Compound & Space group & Functional & Mean distance d$_{avg}$ of the 4 nearest atoms from the B site [Å] \\
\hline
B2Al3As4Sb & Cm & PBEsol & 2.232 \\
monoclinic InGaB$_{2}$N$_{4}$ & Pm & r²SCAN & 1.823 \\
monoclinic GaB$_{4}$As$_{5}$ & Cm & r²SCAN & 2.103 \\
monoclinic Ga$_{5}$BAs$_{6}$ & Cm & PBE & 2.159 \\
monoclinic In$_{3}$BP$_{2}$As$_{2}$ & Pm & PBEsol & 2.193 \\
monoclinic Ga$_{3}$B$_{3}$As$_{2}$Sb$_{4}$ & Cm & PBEsol & 2.274 \\
monoclinic Ga$_{3}$BAs$_{3}$Sb & Cm & r²SCAN & 2.255 \\